Relaxed structures from a DFT study of a Si vacancy near the interface of Al2O3 on Si(001)

They can include metastable forms and reference structures, such as a clean host or a free molecule. Learned potentials proposed many of the starting structures, and made any amorphous part.

A periodic cell (Al54H4O93Si103, charge -1, net moment 1 μB), relaxed in HSE06:
254
Lattice="10.8885 0 0 0 10.8885 0 0.0498 0.3116 31.9149" pbc="T T T"
O 4.165 7.106 0.205
Si 8.458 2.576 0.53
Si 0.201 5.271 0.503
Si 10.686 0.369 0.647
Si 2.546 3.197 0.592
Si 5.133 5.856 0.638
Si 6.088 10.252 0.571
Si 3.09 8.232 0.727
Si 7.729 8.441 0.965
Si 6.917 1.307 1.794
Si 1.398 6.94 1.775
Si 1.402 1.57 1.891
Si 9.513 4.26 1.861
Si 9.492 9.657 1.926
Si 4.006 4.318 1.98
Si 4.323 9.654 2.039
Si 6.76 6.62 2.301
Si 5.529 2.874 3.062
Si 2.874 0.226 3.188
Si 10.885 2.922 3.213
Si 0.085 8.332 3.164
Si 2.685 5.69 3.327
Si 8.219 0.159 3.353
Si 5.498 8.244 3.472
Si 6.799 4.614 4.169
Si 1.408 9.781 4.512
Si 4.183 1.615 4.555
Si 9.547 1.621 4.614
Si 1.345 4.271 4.612
Si 9.605 7.046 4.578
Si 3.997 7.035 4.738
Si 6.868 9.686 4.707
Si 8.161 3.171 5.729
Si 0.04 0.233 5.913
Si 2.772 2.935 5.922
Si 5.461 5.638 5.883
Si 5.496 0.245 5.956
Si 0.029 5.676 5.951
Si 8.254 8.346 5.999
Si 2.684 8.464 5.993
Si 6.869 1.711 7.2
Si 1.413 1.565 7.289
Si 4.129 4.296 7.277
Si 9.533 4.327 7.273
Si 6.833 6.98 7.288
Si 1.377 7.053 7.329
Si 4.119 9.773 7.321
Si 9.603 9.764 7.305
Si 8.229 0.294 8.59
Si 0.02 2.937 8.621
Si 5.483 2.963 8.641
Si 2.787 5.676 8.637
Si 5.491 8.38 8.644
Si 2.751 0.215 8.682
Si 8.198 5.659 8.672
Si 0.032 8.407 8.689
Si 4.129 1.586 9.993
Si 9.575 1.584 10.041
Si 1.4 4.306 9.972
Si 6.847 4.296 10.03
Si 4.146 7.014 10.033
Si 9.552 7.052 10.018
Si 6.877 9.777 9.96
Si 1.397 9.741 10.063
Si 5.525 0.246 11.322
Si 2.746 2.923 11.339
Si 0.044 5.681 11.326
Si 0.029 0.208 11.435
Si 8.178 2.924 11.402
Si 5.539 5.678 11.409
Si 2.767 8.358 11.39
Si 8.206 8.41 11.386
Si 4.195 9.749 12.64
Si 4.168 4.238 12.663
Si 9.547 4.351 12.671
Si 1.388 6.988 12.746
Si 6.834 1.544 12.803
Si 1.412 1.583 12.771
Si 6.909 7.037 12.813
Si 9.529 9.742 12.817
Si 2.869 0.168 14.03
Si 10.844 2.994 14.024
Si 2.824 5.571 13.98
Si 5.457 2.919 14.145
Si 10.889 8.329 14.132
Si 5.532 8.476 14.076
Si 8.152 0.2 14.239
Si 8.281 5.63 14.19
Si 4.168 7.008 15.237
Si 1.446 4.232 15.334
Si 1.468 9.714 15.332
Si 4.111 1.527 15.548
Si 9.507 1.697 15.488
Si 6.855 4.236 15.52
Si 9.612 6.987 15.65
Si 6.778 9.732 15.69
Si 0.476 0.641 16.367
Si 2.153 2.325 16.552
Si 5.711 5.942 16.628
Si 2.693 8.169 16.596
Si 0.53 5.841 16.734
Si 7.976 2.747 17.042
Si 7.991 8.142 16.994
Si 5.608 0.474 17.085
O 1.573 7.062 17.101
O 6.862 6.962 17.247
O 6.982 1.409 17.499
H 0.163 0.346 17.796
H 4.942 5.393 17.762
O 3.602 8.709 17.803
O 2.142 2.381 18.215
O 0.47 5.073 18.178
O 8.541 8.777 18.361
O 8.334 3.337 18.477
O 5.21 0.4 18.723
Al 1.603 0.861 19.277
Al 1.008 3.636 19.263
O 1.466 10.042 19.287
Al 7.035 0.872 19.416
Al 3.737 8.242 19.458
O 8.788 0.581 19.608
O 0.336 2.04 19.71
O 2.439 4.651 19.684
O 5.425 7.567 19.663
O 5.337 4.701 19.843
Al 1.137 6.046 19.768
O 7.912 5.558 19.895
Al 8.65 9.59 19.932
O 2.238 7.47 19.989
Al 6.249 6.098 20.114
O 10.685 7.211 20.103
Al 7.702 3.728 20.176
O 6.603 2.29 20.317
O 6.92 10.128 20.288
Al 4.435 0.23 20.418
Al 0.851 8.779 20.362
O 2.886 1.066 20.5
O 0.142 4.706 20.519
Al 3.865 4.404 20.64
Al 9.838 1.538 20.658
Al 9.153 6.544 20.741
O 4.286 9.416 20.661
O 10.161 9.605 20.82
Al 6.014 8.72 20.959
O 8.094 8.049 21.084
O 9.1 3.07 21.198
O 4.126 2.996 21.679
O 6.144 6.539 21.848
O 5.273 0.705 21.908
Al 2.717 1.944 22.045
O 10.591 0.871 22.078
Al 5.865 2.477 22.099
O 6.958 4.011 22.078
O 3.428 5.477 22.065
O 1.366 9.17 22.13
Al 10.528 4.345 22.169
O 1.492 3.22 22.266
O 9.117 5.618 22.277
Al 10.613 9.973 22.54
O 6.209 9.105 22.72
Al 4.693 6.416 22.81
O 7.399 1.627 22.915
Al 8.205 8.376 22.89
Al 6.686 10.896 22.907
Al 8.353 3.085 22.998
Al 2.205 4.631 23.042
Al 7.243 5.52 23.14
O 0.747 5.585 23.068
O 9.997 8.249 23.201
O 8.353 10.151 23.243
O 2.077 0.937 23.321
O 3.995 7.914 23.262
Al 2.435 8.704 23.408
O 10.097 3.094 23.491
Al 0.342 1.662 23.625
O 5.369 2.717 24.015
O 5.504 5.511 24.043
Al 10.906 6.939 23.978
O 7.647 7.111 23.989
O 7.988 4.303 24.345
Al 4.981 9.156 24.266
O 10.693 10.778 24.274
O 3.008 4.014 24.454
O 5.786 10.785 24.503
O 1.483 7.796 24.597
O 3.233 9.777 24.6
Al 4.758 4.16 24.785
Al 9.078 10.431 24.855
Al 2.197 0.383 25.07
Al 5.13 1.383 25.1
O 1.037 1.942 25.383
O 10.271 6.092 25.379
O 3.484 1.489 25.589
Al 8.876 5.042 25.637
Al 7.353 7.643 25.68
O 5.651 8.24 25.657
O 8.521 9 25.71
Al 2.332 3.06 25.919
O 8.514 0.557 26.199
Al 1.964 8.316 26.26
O 1.486 10.118 26.429
O 1.834 4.832 26.524
O 7.71 6.064 26.475
O 5.864 1.955 26.624
O 4.515 4.341 26.558
O 9.88 4.221 26.885
O 3.423 7.325 26.862
Al 0.316 5.636 26.952
Al 7.352 1.321 27.234
Al 3.304 5.561 27.205
O 0.743 7.433 27.193
Al 8.222 9.708 27.376
Al 5.138 8.046 27.45
O 2.891 2.724 27.649
Al 4.73 2.818 27.744
O 7.212 8.249 27.655
Al 0.454 10.813 27.728
O 9.952 9.687 27.932
Al 9.708 2.941 28.032
O 7.992 2.607 28.202
Al 7.58 6.564 28.201
O 7.073 10.834 28.267
O 10.613 1.454 28.351
O 5.649 6.515 28.358
O 4.686 9.384 28.404
Al 10.625 8.095 28.491
O 9.361 6.923 28.615
O 0.534 5.304 28.786
O 4.488 1.304 28.94
Al 2.742 1.559 28.942
O 1.834 10.945 28.917
O 5.612 3.748 29.012
O 3.283 5.202 29.034
Al 5.478 10.676 29.193
O 7.962 5.173 29.288
Al 7.295 3.59 29.546
Al 5.016 5.359 29.513
Al 9.768 5.417 29.622
O 9.98 3.495 29.698
Al 1.77 4.478 29.71
O 0.644 8.565 29.822
O 1.662 2.658 29.916
Al 10.872 1.985 30.16
Al 1.488 9.907 30.341
O 5.858 10.677 30.903
O 0.449 0.347 31.032
O 5.572 5.528 31.126
O 10.291 6.039 31.148
O 7.585 3.131 31.156
H 3.517 2.916 31.501
H 8.178 8.245 31.533
O 2.703 9.545 31.463
O 1.625 4.651 31.59
O 9.788 1.878 31.806

A periodic cell (Al54H4O93Si103, charge -3, net moment 1 μB), relaxed in HSE06:
254
Lattice="10.8885 0 0 0 10.8885 0 0.0498 0.3116 31.9149" pbc="T T T"
O 4.183 7.085 0.238
Si 8.454 2.543 0.521
Si 0.175 5.276 0.53
Si 2.546 3.211 0.618
Si 6.092 10.236 0.584
Si 10.694 0.357 0.666
Si 5.183 5.853 0.678
Si 3.098 8.202 0.759
Si 7.742 8.441 0.987
Si 6.909 1.295 1.805
Si 9.469 4.233 1.839
Si 1.377 6.944 1.813
Si 1.399 1.576 1.91
Si 4.021 4.317 2.001
Si 9.511 9.647 1.952
Si 4.33 9.638 2.061
Si 6.84 6.598 2.361
Si 5.516 2.85 3.09
Si 2.862 0.207 3.205
Si 10.87 2.935 3.219
Si 0.035 8.289 3.247
Si 2.684 5.684 3.342
Si 8.219 0.153 3.363
Si 5.53 8.232 3.491
Si 6.814 4.599 4.152
Si 9.379 6.928 4.42
Si 1.391 9.759 4.52
Si 4.156 1.603 4.57
Si 9.548 1.619 4.624
Si 1.31 4.301 4.633
Si 4.006 7.035 4.747
Si 6.881 9.684 4.744
Si 8.166 3.175 5.738
Si 0.045 0.233 5.928
Si 2.754 2.951 5.928
Si 5.484 5.64 5.883
Si 10.843 5.758 5.894
Si 5.49 0.249 5.97
Si 8.315 8.344 5.988
Si 2.686 8.462 6.006
Si 6.867 1.719 7.213
Si 1.41 1.575 7.303
Si 4.131 4.308 7.278
Si 9.545 4.357 7.263
Si 1.353 7.046 7.317
Si 6.855 7.008 7.279
Si 4.118 9.774 7.337
Si 9.595 9.778 7.324
Si 8.234 0.31 8.609
Si 0.017 2.956 8.627
Si 2.779 5.687 8.635
Si 2.752 0.224 8.696
Si 5.479 2.973 8.651
Si 8.198 5.672 8.672
Si 0.038 8.421 8.696
Si 5.499 8.381 8.652
Si 4.131 1.593 10.009
Si 1.405 4.314 9.983
Si 6.849 4.31 10.036
Si 4.146 7.018 10.036
Si 9.555 7.064 10.025
Si 6.883 9.782 9.972
Si 9.575 1.605 10.057
Si 1.398 9.75 10.08
Si 5.533 0.252 11.329
Si 2.742 2.927 11.349
Si 0.049 5.693 11.329
Si 0.035 0.226 11.446
Si 8.176 2.941 11.411
Si 5.541 5.687 11.414
Si 2.77 8.361 11.394
Si 8.211 8.417 11.395
Si 4.204 9.748 12.641
Si 4.167 4.245 12.666
Si 9.547 4.369 12.675
Si 1.416 1.593 12.795
Si 6.839 1.554 12.81
Si 1.392 6.995 12.756
Si 6.917 7.041 12.822
Si 9.534 9.754 12.826
Si 2.878 0.169 14.012
Si 10.847 3.01 14.012
Si 2.823 5.578 13.973
Si 5.459 2.921 14.138
Si 10.897 8.337 14.127
Si 5.538 8.477 14.066
Si 8.157 0.221 14.24
Si 8.287 5.645 14.187
Si 4.173 7.012 15.23
Si 1.45 4.236 15.33
Si 1.486 9.713 15.322
Si 4.111 1.527 15.532
Si 9.512 1.721 15.486
Si 6.859 4.244 15.506
Si 9.62 6.997 15.652
Si 6.787 9.737 15.676
Si 0.492 0.648 16.334
Si 2.153 2.321 16.51
Si 5.723 5.955 16.609
Si 2.697 8.165 16.582
Si 0.538 5.849 16.724
Si 5.618 0.475 17.044
Si 7.974 2.76 17.017
Si 7.992 8.149 16.984
O 1.585 7.062 17.13
O 6.862 6.971 17.267
O 6.986 1.416 17.497
H 4.955 5.404 17.746
H 0.183 0.347 17.77
O 3.591 8.718 17.802
O 2.146 2.384 18.19
O 0.466 5.082 18.186
O 8.528 8.778 18.372
O 8.307 3.341 18.471
O 5.227 0.394 18.701
Al 1.602 0.853 19.227
Al 1.043 3.622 19.216
O 1.455 10.033 19.305
Al 7.033 0.886 19.377
Al 3.717 8.25 19.449
O 8.787 0.589 19.602
O 0.349 2.04 19.698
O 2.471 4.645 19.651
Al 1.14 6.031 19.75
O 5.407 7.568 19.669
O 5.369 4.678 19.85
O 7.905 5.571 19.886
Al 8.643 9.614 19.923
O 2.232 7.462 19.999
Al 7.667 3.735 20.146
Al 6.242 6.106 20.094
O 10.677 7.189 20.111
O 6.591 2.278 20.317
O 6.913 10.152 20.302
Al 4.454 0.228 20.375
Al 0.839 8.765 20.361
O 2.901 1.061 20.455
O 0.217 4.664 20.542
Al 9.841 1.561 20.634
Al 3.877 4.391 20.62
Al 9.119 6.584 20.724
O 4.282 9.421 20.652
O 10.146 9.591 20.828
Al 6.007 8.73 20.95
O 8.063 8.063 21.087
O 9.079 3.088 21.173
O 4.128 2.99 21.668
O 6.128 6.521 21.841
O 5.239 0.704 21.91
Al 2.776 1.869 22.035
O 10.584 0.881 22.061
Al 5.86 2.468 22.087
O 6.945 4.006 22.082
Al 10.461 4.383 22.145
O 3.408 5.446 22.058
O 1.355 9.148 22.128
O 9.097 5.645 22.254
O 1.509 3.097 22.365
Al 10.621 9.982 22.537
O 6.197 9.099 22.719
Al 4.67 6.401 22.793
O 7.381 1.62 22.908
Al 8.195 8.381 22.895
Al 6.668 10.888 22.902
Al 8.335 3.078 22.984
Al 2.188 4.583 23.035
O 0.733 5.55 23.066
Al 7.22 5.521 23.135
O 3.983 7.907 23.246
O 9.985 8.236 23.198
O 2.116 0.84 23.286
O 8.341 10.153 23.254
Al 2.419 8.689 23.409
Al 0.417 1.747 23.524
O 10.077 3.119 23.451
O 5.356 2.711 24.02
O 5.49 5.513 24.036
Al 10.896 6.92 23.968
O 7.634 7.108 23.987
O 7.977 4.304 24.339
Al 4.965 9.137 24.271
O 10.724 10.753 24.258
O 3.014 4.026 24.46
O 5.752 10.775 24.494
O 1.472 7.767 24.588
O 3.203 9.714 24.66
Al 4.759 4.161 24.789
Al 9.107 10.428 24.85
Al 2.146 0.362 25.054
Al 5.103 1.373 25.099
O 1.041 1.97 25.303
O 10.263 6.076 25.374
O 3.454 1.459 25.573
Al 8.871 5.026 25.638
Al 7.354 7.638 25.681
O 5.648 8.226 25.656
O 8.522 8.997 25.703
Al 2.333 3.051 25.904
O 8.51 0.554 26.184
Al 1.971 8.322 26.24
O 1.456 10.119 26.445
O 1.833 4.822 26.524
O 7.707 6.053 26.474
O 5.851 1.944 26.617
O 4.522 4.343 26.561
O 9.881 4.202 26.881
O 3.422 7.317 26.865
Al 0.316 5.627 26.95
Al 7.348 1.317 27.223
Al 3.3 5.552 27.214
O 0.743 7.427 27.171
Al 8.215 9.705 27.368
Al 5.135 8.038 27.454
O 2.899 2.711 27.63
O 7.212 8.239 27.645
Al 4.733 2.819 27.748
Al 0.455 10.782 27.781
O 9.933 9.675 27.93
Al 9.711 2.928 28.041
O 7.989 2.606 28.187
Al 7.578 6.555 28.203
O 7.07 10.831 28.256
O 10.611 1.437 28.364
O 5.65 6.513 28.37
O 4.694 9.387 28.395
Al 10.624 8.084 28.472
O 9.363 6.912 28.604
O 0.537 5.304 28.782
O 4.493 1.31 28.943
Al 2.745 1.569 28.946
O 1.857 10.948 28.931
O 5.613 3.755 29.008
O 3.282 5.197 29.04
Al 5.479 10.674 29.206
O 7.966 5.165 29.287
Al 7.293 3.583 29.545
Al 5.015 5.361 29.538
Al 9.773 5.412 29.631
O 9.985 3.492 29.697
Al 1.764 4.489 29.74
O 0.665 8.599 29.766
O 1.659 2.665 29.901
Al 10.876 1.979 30.186
Al 1.517 9.906 30.362
O 5.858 10.664 30.906
O 0.487 0.342 31.049
O 7.584 3.084 31.134
O 5.587 5.527 31.14
O 10.309 6.052 31.14
H 3.498 2.923 31.509
H 8.181 8.259 31.542
O 2.726 9.494 31.462
O 1.623 4.655 31.596
O 9.782 1.838 31.781

A periodic cell (Al54H4O93Si103, charge -2, net moment 2 μB), relaxed in HSE06:
254
Lattice="10.8885 0 0 0 10.8885 0 0.0498 0.3116 31.9149" pbc="T T T"
O 3.989 7.075 0.086
Si 8.448 2.608 0.543
Si 0.218 5.293 0.533
Si 5.122 5.973 0.544
Si 6.032 10.466 0.524
Si 2.627 3.25 0.634
Si 10.717 0.424 0.68
Si 3.041 8.251 0.732
Si 7.746 8.8 0.655
Si 6.906 1.406 1.849
Si 1.37 6.957 1.83
Si 6.867 6.964 1.815
Si 1.435 1.622 1.915
Si 9.496 4.279 1.869
Si 9.514 9.686 1.915
Si 4.137 4.392 1.994
Si 4.342 9.672 2.005
Si 2.867 0.198 3.201
Si 10.873 2.939 3.25
Si 5.657 2.99 3.194
Si 10.805 8.19 3.234
Si 8.227 0.167 3.346
Si 2.718 5.679 3.324
Si 5.607 8.249 3.363
Si 4.22 1.612 4.547
Si 7.143 4.526 4.457
Si 9.296 6.719 4.506
Si 1.387 9.663 4.484
Si 1.367 4.269 4.631
Si 9.592 1.559 4.652
Si 4.143 6.977 4.673
Si 6.912 9.655 4.705
Si 0.088 0.148 5.917
Si 2.796 2.904 5.928
Si 8.21 2.976 5.924
Si 5.566 5.581 5.914
Si 10.872 5.647 5.935
Si 2.756 8.375 5.938
Si 5.51 0.198 5.952
Si 8.279 8.268 5.989
Si 1.438 1.518 7.291
Si 6.884 1.57 7.301
Si 4.169 4.263 7.278
Si 9.591 4.257 7.334
Si 1.4 6.987 7.288
Si 6.854 6.966 7.333
Si 4.129 9.718 7.306
Si 9.621 9.69 7.3
Si 8.257 0.179 8.645
Si 2.799 5.622 8.631
Si 2.775 0.167 8.68
Si 0.064 2.875 8.665
Si 5.5 2.911 8.659
Si 8.227 5.614 8.688
Si 5.493 8.343 8.669
Si 0.075 8.351 8.673
Si 4.146 1.536 10.006
Si 1.436 4.255 9.995
Si 6.867 4.252 10.04
Si 4.147 6.965 10.038
Si 9.59 7.005 10.022
Si 6.891 9.702 10.006
Si 9.592 1.523 10.06
Si 1.415 9.696 10.063
Si 5.545 0.202 11.339
Si 0.07 5.632 11.337
Si 0.049 0.156 11.448
Si 2.771 2.873 11.361
Si 8.196 2.877 11.412
Si 5.552 5.633 11.413
Si 2.778 8.315 11.398
Si 8.232 8.343 11.407
Si 4.207 9.708 12.65
Si 4.187 4.197 12.677
Si 9.563 4.309 12.678
Si 1.425 1.538 12.784
Si 6.849 1.506 12.816
Si 1.401 6.948 12.758
Si 6.924 6.984 12.826
Si 9.542 9.698 12.828
Si 10.855 2.954 14.033
Si 2.841 5.534 13.988
Si 2.881 11.015 14.04
Si 10.898 8.289 14.142
Si 5.547 8.435 14.081
Si 5.473 2.882 14.157
Si 8.296 5.585 14.201
Si 8.166 0.162 14.251
Si 4.178 6.976 15.247
Si 1.453 4.203 15.338
Si 1.471 9.68 15.339
Si 9.514 1.665 15.503
Si 6.865 4.204 15.528
Si 4.115 1.496 15.553
Si 9.615 6.957 15.659
Si 6.783 9.7 15.697
Si 0.489 0.614 16.373
Si 2.161 2.302 16.555
Si 5.721 5.911 16.634
Si 2.696 8.138 16.599
Si 0.532 5.816 16.733
Si 7.978 2.724 17.047
Si 7.992 8.116 17.004
Si 5.607 0.447 17.087
O 1.583 7.027 17.118
O 6.867 6.932 17.267
O 6.979 1.387 17.51
H 0.182 0.327 17.806
H 4.953 5.358 17.767
O 3.594 8.697 17.807
O 2.142 2.368 18.221
O 0.454 5.054 18.182
O 8.534 8.758 18.374
O 8.323 3.323 18.484
O 5.2 0.389 18.728
Al 1.591 0.851 19.273
Al 1.006 3.626 19.258
O 1.464 10.03 19.298
Al 7.019 0.87 19.417
Al 3.72 8.24 19.462
O 8.773 0.578 19.612
O 0.324 2.035 19.702
O 2.435 4.647 19.672
O 5.411 7.569 19.657
O 5.334 4.697 19.846
Al 1.125 6.038 19.761
O 7.9 5.561 19.892
Al 8.636 9.59 19.934
O 2.225 7.462 19.997
Al 6.237 6.103 20.103
O 10.671 7.203 20.104
Al 7.683 3.73 20.171
O 6.587 2.289 20.318
O 6.907 10.126 20.295
Al 4.421 0.222 20.416
Al 0.838 8.771 20.368
O 2.873 1.06 20.5
O 0.148 4.695 20.526
Al 3.856 4.404 20.632
Al 9.823 1.547 20.651
Al 9.133 6.554 20.739
O 4.272 9.41 20.669
O 10.148 9.6 20.82
Al 6.003 8.712 20.964
O 8.077 8.052 21.09
O 9.081 3.076 21.193
O 4.11 2.997 21.669
O 6.124 6.552 21.839
O 5.256 0.708 21.905
Al 2.71 1.937 22.044
O 10.58 0.877 22.067
Al 5.848 2.482 22.095
O 6.941 4.019 22.076
O 3.411 5.479 22.055
O 1.348 9.17 22.132
Al 10.502 4.355 22.167
O 1.477 3.204 22.279
O 9.099 5.625 22.271
Al 10.596 9.98 22.539
O 6.194 9.109 22.725
Al 4.671 6.425 22.8
O 7.38 1.634 22.914
Al 8.189 8.385 22.896
Al 6.669 10.901 22.901
Al 8.333 3.093 22.997
Al 2.184 4.633 23.029
Al 7.223 5.529 23.14
O 0.729 5.589 23.066
O 9.98 8.254 23.2
O 8.34 10.163 23.231
O 2.07 0.925 23.314
O 3.975 7.922 23.259
Al 2.416 8.715 23.414
O 10.075 3.102 23.481
Al 0.337 1.679 23.606
O 5.345 2.728 23.998
O 5.487 5.519 24.029
Al 10.89 6.945 23.979
O 7.627 7.118 23.99
O 7.968 4.312 24.345
Al 4.961 9.165 24.267
O 10.676 10.791 24.265
O 2.992 4.026 24.44
O 5.764 10.796 24.496
O 1.461 7.808 24.598
O 3.214 9.781 24.611
Al 4.739 4.171 24.775
Al 9.059 10.459 24.847
Al 2.178 0.398 25.073
Al 5.113 1.398 25.091
O 1.022 1.964 25.356
O 10.243 6.105 25.375
O 3.468 1.502 25.585
Al 8.854 5.052 25.64
Al 7.335 7.659 25.685
O 5.63 8.249 25.653
O 8.487 9.03 25.695
Al 2.299 3.091 25.903
O 8.49 0.593 26.179
Al 1.934 8.34 26.262
O 1.457 10.142 26.432
O 4.488 4.373 26.539
O 1.8 4.87 26.486
O 7.694 6.08 26.477
O 5.855 2 26.595
O 9.86 4.235 26.885
O 3.393 7.352 26.856
Al 0.288 5.656 26.957
Al 7.335 1.361 27.222
Al 3.265 5.585 27.187
O 0.706 7.456 27.182
Al 5.111 8.068 27.445
Al 8.188 9.738 27.366
O 2.846 2.773 27.62
O 7.198 8.269 27.646
Al 4.697 2.846 27.714
Al 0.43 10.832 27.748
O 9.915 9.714 27.914
Al 9.688 2.967 28.05
O 7.972 2.634 28.207
Al 7.561 6.584 28.204
O 7.036 10.866 28.239
O 5.628 6.538 28.329
O 10.59 1.479 28.36
O 4.67 9.413 28.393
Al 10.593 8.126 28.482
O 9.341 6.946 28.625
O 0.519 5.326 28.783
O 4.441 1.349 28.859
Al 2.698 1.615 28.922
O 1.819 10.986 28.914
O 5.591 3.771 28.98
O 3.251 5.228 29.005
Al 5.428 10.739 29.161
O 7.945 5.196 29.291
Al 4.981 5.378 29.471
Al 7.263 3.617 29.557
Al 9.755 5.442 29.641
O 9.963 3.527 29.707
Al 1.752 4.522 29.743
O 0.634 8.63 29.78
O 1.639 2.703 29.909
Al 10.853 2.023 30.187
Al 1.462 9.961 30.351
O 5.725 10.895 30.866
O 0.439 0.399 31.037
O 5.537 5.555 31.066
O 7.58 3.149 31.156
O 10.326 6.054 31.153
H 8.227 8.782 31.175
H 3.519 2.93 31.496
O 2.633 9.602 31.507
O 1.666 4.682 31.618
O 9.786 1.913 31.827
